## alpha-quartz GeO2 (P3121), Al on Ge's site next to P on Ge's site, charge 0, C1 symmetry, local vibrational mode: the 11th highest of 12, in a phonon gap
r2SCAN results
remark: may lie within the host's longitudinal optical band
share of the mode's kinetic energy (on an O 1.73 Å from the defect's Al, the higher in share of 2 such): 0.19
share of the mode's kinetic energy (on the defect's Al): 0.13
share of the mode's kinetic energy (on a nearby Ge): 0.08
share of the mode's kinetic energy (on an O 1.73 Å from the defect's Al, the lower in share of 2 such): 0.07
share of the mode's kinetic energy (on an O 1.50 Å from the defect's P): 0.06
share of the mode's kinetic energy (on an O 1.74 Å from the defect's Al): 0.06

## zinc-blende indium phosphide (F-43m), P–O complex (P_In–O_P), charge +3, C3v symmetry, local vibrational mode: the highest of 5 found about its light atoms, mainly a stretch of P-O
r2SCAN results
share of the mode's kinetic energy (on the defect's O): 0.64
share of the mode's kinetic energy (on the defect's P): 0.36
angle of the motion from a ⟨111⟩ direction (for the defect's O): 0 degrees

## A-lanthanum oxide, H–Hf complex (Hᵢ–Hf_La), charge 0, at a 4-fold site of O, Cs symmetry, local vibrational mode: the 5th highest of 5, mostly of atoms other than the defect's H
r2SCAN results
remark: may lie within the host's longitudinal optical band
share of the mode's kinetic energy (on an O 2.74 Å from the defect's H): 0.03

## diamond (carbon), C–Ge complex (Cᵢ–Ge_C), charge -1, Cs symmetry, local vibrational mode: the 5th highest of 5 found about its light atoms, mostly of atoms other than the defect's C
r2SCAN results
remark: the defect has a further local mode, which wasn't calculated
share of the mode's kinetic energy (on a nearby C, the 3rd highest in share of 3 such): 0.02

## zirconium silicate (ZrSiO₄) (I4₁/amd), H–vacancy complex (Hᵢ–v_Zr), charge -3, C1 symmetry, local vibrational mode: the only one, mainly a stretch of O-H
r2SCAN results
share of the mode's kinetic energy (on the defect's H): 0.94
share of the mode's kinetic energy (on an O 0.97 Å from the defect's H): 0.06
angle of the motion from the c axis (for the defect's H): 85 degrees

## wurtzite aluminum nitride (P6₃mc), Si–B complex (Si_Al–B_Al), charge 0, C1 symmetry, local vibrational mode: the 3rd highest of 3, mostly of atoms other than the defect's B and Si, in a phonon gap
r2SCAN results
share of the mode's kinetic energy (on an N 1.60 Å from the defect's B, the highest in share of 3 such): 0.36
share of the mode's kinetic energy (on an N 1.60 Å from the defect's B, the 2nd highest in share of 3 such): 0.15
share of the mode's kinetic energy (on the defect's B): 0.10
share of the mode's kinetic energy (on a nearby Al, the higher in share of 2 such): 0.09
share of the mode's kinetic energy (on a nearby Al, the lower in share of 2 such): 0.03
share of the mode's kinetic energy (on an N 1.60 Å from the defect's B, the 3rd highest in share of 3 such): 0.03

## zinc-blende GaP (F-43m), N on P's site next to S on P's site, charge +1, Cs symmetry, local vibrational mode: the 2nd highest of 3
r2SCAN results
share of the mode's kinetic energy (on the defect's N): 0.91
angle of the motion from a ⟨110⟩ direction (for the defect's N): 0 degrees

## wurtzite zinc oxide, Si–N complex (Si_Zn–N_O), charge +1, Cs symmetry, local vibrational mode: the 2nd highest of 10
r2SCAN results
share of the mode's kinetic energy (on the defect's Si): 0.43
share of the mode's kinetic energy (on an O 1.69 Å from the defect's Si, the higher in share of 2 such): 0.29
share of the mode's kinetic energy (on an O 1.69 Å from the defect's Si, the lower in share of 2 such): 0.23
angle of the motion from the c axis (for the defect's Si): 86 degrees

## zinc-blende ZnSe, Li–Al complex (Li_Zn–Al_Zn), charge 0, Cs symmetry, local vibrational mode: the 4th highest of 6, shared by the defect's Al and Li
r2SCAN results
share of the mode's kinetic energy (on the defect's Li): 0.67
share of the mode's kinetic energy (on the defect's Al): 0.21
share of the mode's kinetic energy (on a Se 2.37 Å from the defect's Al): 0.09
angle of the motion from a ⟨111⟩ direction (for the defect's Li): 1 degrees

## 4H-silicon carbide (P6₃mc), interstitial C adjacent to a vanadium atom occupying a Si lattice site, 4H polytype, charge +2, Cs symmetry, local vibrational mode: the highest of 3 found about its light atoms
r2SCAN results
remark: further local modes may be missing
share of the mode's kinetic energy (on the defect's C): 0.70
share of the mode's kinetic energy (on a C 1.44 Å from the defect's C): 0.22
share of the mode's kinetic energy (on a C 1.47 Å from the defect's C): 0.06
angle of the motion from the c axis (for the defect's C): 12 degrees

## ferroelectric orthorhombic hafnium oxide, O–Ti complex (Oᵢ–Ti_Hf), charge +2, at a 3-fold site of O, C1 symmetry, local vibrational mode: the highest of 2, mainly a stretch of O-O
r2SCAN results
share of the mode's kinetic energy (on the defect's O with the shorter distance to its nearest O): 0.50
share of the mode's kinetic energy (on an O 1.46 Å from the defect's O): 0.47

## 2H-molybdenum disulfide (P6₃/mmc), Se–C complex (Se_S–C_S), 2H polytype, at the measured lattice, charge 0, C3v symmetry, local vibrational mode: the 3rd highest of 3, mostly of atoms other than the defect's C, 2-fold degenerate, in a phonon gap
r2SCAN results
share of the mode's kinetic energy (on a nearby Se): 0.14
share of the mode's kinetic energy (on a Mo 2.01 Å from the defect's C, the higher in share of 2 such): 0.13
share of the mode's kinetic energy (on a Mo 2.02 Å from the defect's C): 0.13
share of the mode's kinetic energy (on a Mo 2.01 Å from the defect's C, the lower in share of 2 such): 0.12
share of the mode's kinetic energy (on the defect's C): 0.02

## diamond-cubic germanium (Fd-3m), N–Al complex (N_Ge–Al_Ge), at the measured lattice, charge -2, Cs symmetry, local vibrational mode: the 4th highest of 5, an asymmetric Ge-Al-Ge stretch
r2SCAN results
remark: the cell may be too small
share of the mode's kinetic energy (on the defect's Al): 0.72
share of the mode's kinetic energy (on a Ge 2.55 Å from the defect's Al, the higher in share of 2 such): 0.10
share of the mode's kinetic energy (on a Ge 2.55 Å from the defect's Al, the lower in share of 2 such): 0.10
angle of the motion from a ⟨110⟩ direction (for the defect's Al): 1 degrees

## wurtzite gallium nitride, Sc–Be complex (Sc_Ga–Be_Ga), charge 0, Cs symmetry, local vibrational mode: the 5th highest of 5, in a phonon gap
r2SCAN results
share of the mode's kinetic energy (on the defect's Be): 0.43
share of the mode's kinetic energy (on an N 1.67 Å from the defect's Be): 0.24
share of the mode's kinetic energy (on a nearby N): 0.06
share of the mode's kinetic energy (on an N 1.71 Å from the defect's Be): 0.04
share of the mode's kinetic energy (on an N 1.70 Å from the defect's Be): 0.04
angle of the motion from the c axis (for the defect's Be): 42 degrees

## 2H-tungsten diselenide (P6₃/mmc), Re–N complex (Re_W–N_Se), 2H polytype, at the measured lattice, charge 0, Cs symmetry, local vibrational mode: the highest of 4
r2SCAN results
share of the mode's kinetic energy (on the defect's N): 0.96
share of the mode's kinetic energy (on a W 2.01 Å from the defect's N): 0.02
angle of the motion from the c axis (for the defect's N): 54 degrees

## m-zirconia, Si–Si complex (Si_Zr–Si_Zr), charge 0, C1 symmetry, local vibrational mode: the highest of 3
r2SCAN results
share of the mode's kinetic energy (on the defect's Si with the shorter distance to its nearest O): 0.43
share of the mode's kinetic energy (on an O 1.65 Å from the defect's Si, the higher in share of 2 such): 0.22
share of the mode's kinetic energy (on an O 1.65 Å from the defect's Si, the lower in share of 2 such): 0.14
share of the mode's kinetic energy (on an O 1.66 Å from the defect's Si): 0.12

## cubic gallium arsenide, Zn–B complex (Zn_Ga–B_Ga), charge -1, Cs symmetry, local vibrational mode: the highest of 3
r2SCAN results
share of the mode's kinetic energy (on the defect's B): 0.94
share of the mode's kinetic energy (on an As 2.16 Å from the defect's B): 0.03
angle of the motion from a ⟨110⟩ direction (for the defect's B): 14 degrees

## cubic Y2O3 (Ia-3), Si on Y's site next to a vacancy of O, charge -1, C1 symmetry, local vibrational mode: the highest of 2, an asymmetric O-Si-O stretch
r2SCAN results
share of the mode's kinetic energy (on the defect's Si): 0.32
share of the mode's kinetic energy (on an O 1.73 Å from the defect's Si, the higher in share of 2 such): 0.30
share of the mode's kinetic energy (on an O 1.73 Å from the defect's Si, the lower in share of 2 such): 0.25
angle of the motion from a ⟨110⟩ direction (for the defect's Si): 3 degrees

## magnesium oxide (MgO) (Fm-3m), vacancy–B complex (v_O–B_Mg), charge 0, Cs symmetry, local vibrational mode: the 2nd highest of 2, an asymmetric O-B-O stretch
r2SCAN results
remark: may lie within the host's longitudinal optical band
share of the mode's kinetic energy (on the defect's B): 0.45
share of the mode's kinetic energy (on an O 1.52 Å from the defect's B, the higher in share of 2 such): 0.13
share of the mode's kinetic energy (on an O 1.52 Å from the defect's B, the lower in share of 2 such): 0.10
share of the mode's kinetic energy (on a Mg 2.51 Å from the defect's B): 0.03
angle of the motion from a ⟨110⟩ direction (for the defect's B): 5 degrees

## cubic boron arsenide (F-43m), vacancy–C complex (v_B–C_As), charge 0, C3v symmetry, local vibrational mode: the 3rd highest of 5, mostly of atoms other than the defect's C, 2-fold degenerate, in a phonon gap
r2SCAN results
remark: another spin is lower in r2SCAN
share of the mode's kinetic energy (on a nearby B, the 4th highest in share of 5 such): 0.04
share of the mode's kinetic energy (on a nearby B, the 5th highest in share of 5 such): 0.03

## BN (F-43m), vacancy of N next to interstitial H, charge 0, C3v symmetry, local vibrational mode: the only one, mainly a stretch of B-H
r2SCAN results
share of the mode's kinetic energy (on the defect's H): 0.93
share of the mode's kinetic energy (on a B 1.10 Å from the defect's H): 0.07
angle of the motion from a ⟨111⟩ direction (for the defect's H): 0 degrees

## ordered Hf₀.₅Zr₀.₅O₂ (Pc), O–Si complex (Oᵢ–Si_Hf), polar orthorhombic phase, Hf and Zr in alternate (001) planes, charge +2, at a 4-fold site of O, C1 symmetry, local vibrational mode: the 2nd highest of 5
r2SCAN results
share of the mode's kinetic energy (on an O 1.63 Å from the defect's Si): 0.39
share of the mode's kinetic energy (on the defect's Si): 0.39
share of the mode's kinetic energy (on an O 1.65 Å from the defect's Si): 0.11
share of the mode's kinetic energy (on an O 1.64 Å from the defect's Si): 0.02

## alpha-calcium fluoride, O–O complex (O_F–O_F), charge +1, D2h symmetry, local vibrational mode: the 2nd highest of 2
r2SCAN results
remark: may lie within the host's longitudinal optical band
share of the mode's kinetic energy (on the other of the defect's two O): 0.25
share of the mode's kinetic energy (on one of the defect's two O): 0.25
share of the mode's kinetic energy (on a Ca 2.31 Å from the defect's O, the higher in share of 2 such): 0.14
share of the mode's kinetic energy (on a Ca 2.31 Å from the defect's O, the lower in share of 2 such): 0.14
angle of the motion from a ⟨110⟩ direction (for the other of the defect's two O): 0 degrees

## sphalerite-type cadmium telluride, vacancy–P complex (v_Te–P_Te), charge +1, Cs symmetry, local vibrational mode: the 2nd highest of 4 found about its light atoms
r2SCAN results
share of the mode's kinetic energy (on the defect's P): 0.88
share of the mode's kinetic energy (on a Cd 2.51 Å from the defect's P, the higher in share of 2 such): 0.06
share of the mode's kinetic energy (on a Cd 2.51 Å from the defect's P, the lower in share of 2 such): 0.06
angle of the motion from a ⟨110⟩ direction (for the defect's P): 0 degrees